Sc4CSeS in Imma by DFT (r2SCAN) -> density of electronic states g(E) within roughly 0.4 eV on either side of the Fermi level 0.545 states/eV per atom
Sc$_{8}$Fe$_{3}$RuPd$_{4}$ in I4/mmm, No. 139 by TM -> density of electronic states g(E) within roughly 0.4 eV on either side of the Fermi level 0.402 states/eV per atom
AsTlF$_{6}$ in R-3, No. 148 by optB88-vdW -> computed minimum direct band gap 1.621 eV
InGaCdO$_{4}$ in R3m, No. 160 by DFT-LDA -> computed electronic band gap 0.59 eV